Simulation summary

| Formula | System | Theory | Remark | Distance from Hf to its nearest bonded O neighbour [angstrom] | Longest Hf–O bond [angstrom] | Hf-H bond distance [angstrom] |
|---|---|---|---|---|---|---|
| clean m-HfO2(-111) | surface Hf atom (bonded to 6 O and H; 1.1 Å below the adsorbate-free surface's top heavy atom) beside intact adsorbed B2H6, coverage 0.76 per nm² | r2SCAN+rVV10 | at best metastable, as a reacted form is lower | 2.02 | 2.24 | 2.32 |